First-principles data

At the r²SCAN level, Li7AgGa8Te16 (space group P-4) shows a net magnetic moment of 0.00 μB per atom.
At the HSEsol level, cubic SnTe shows a net magnetic moment of 0.00 μB per atom.
According to r²SCAN, Zr16PbC8Te7 (space group P-6m2) has a net magnetic moment of 0.00 μB per atom.
According to r2SCAN+U+rVV10, the cobalt oxide Co2O3 (space group No. 12) has a net magnetic moment of 0.00 μB per atom.
According to r²SCAN, the Cu-Tl-Sn compound Cu3Tl2Sn (space group No. 191) has a net magnetic moment of 0.00 μB per atom.
At the r²SCAN level, CuTi5Te10 (space group Cm) (remark: the magnetic order is undecided) shows a net magnetic moment of 0.07 μB per atom.
According to GGA-PBEsol, the W-Mn-Be compound WMn2Be (space group No. 225) has a net magnetic moment of 0.48 μB per atom.
According to r²SCAN, the hafnium niobium oxide HfNb4O8 (space group No. 64) has a net magnetic moment of 0.00 μB per atom.
At the r2SCAN+rVV10 level, the cesium palladium rhodium telluride CsPd3Rh3Te12 (space group No. 162) shows a net magnetic moment of 0.00 μB per atom.
At the r²SCAN level, CsNi12Be8CdAs4 (space group No. 47) shows a net magnetic moment of 0.00 μB per atom.
At the r²SCAN level, the vanadium molybdenum carbide V2MoC3 (space group No. 12) shows a net magnetic moment of 0.00 μB per atom.
According to HSE06, Ba5MgSc2W2O15 (space group No. 166) has a net magnetic moment of 0.00 μB per atom.
At the SCAN level, Nd4SnBiON (space group No. 31) (remark: 4f moments left out) shows a net magnetic moment of 0.00 μB per atom.
According to r2SCAN+rVV10, Tl3SbSe4 (space group No. 217) has a net magnetic moment of 0.00 μB per atom.
According to r2SCAN+rVV10, NaTl4In5Se10 (space group I4/mcm) has a net magnetic moment of 0.00 μB per atom.
At the GGA-PBEsol level, the Y-Pt-Zn compound YPt4Zn (space group No. 216) shows a net magnetic moment of 0.00 μB per atom.
According to r2SCAN+rVV10, In19As14Te7 (space group No. 157) has a net magnetic moment of 0.00 μB per atom.
According to r²SCAN, Mg2AlO2(BO3) (space group No. 55) has a net magnetic moment of 0.00 μB per atom.
According to r²SCAN, Hf3Pt2CuIn2Sb (space group No. 119) has a net magnetic moment of 0.00 μB per atom.
At the r2SCAN+rVV10 level, CsKZnPH (space group No. 36) shows a net magnetic moment of 0.00 μB per atom.
According to r2SCAN+rVV10, SeO2 (space group No. 87) has a net magnetic moment of 0.00 μB per atom.
According to r²SCAN, the Hf-Ru-Os compound Hf2RuOs (space group No. 225) has a net magnetic moment of 0.00 μB per atom.
According to r2SCAN+rVV10, MgGeO3 (space group Pnma) has a net magnetic moment of 0.00 μB per atom.
At the r²SCAN level, ZrGa2 (space group Imma) shows a net magnetic moment of 0.00 μB per atom.